Simulation summary

| Compound | Symmetry | Theory | DMC correction to E_coh [eV/atom] |
|---|---|---|---|
| MgBeH4 | Pnma | diffusion Monte Carlo on cohesion (with LDA's fixed nodes, against r2SCAN) | -0.07 |
| orthorhombic B6As | #63 | diffusion Monte Carlo on cohesion (with LDA's fixed nodes, against r2SCAN+rVV10) | -0.25 |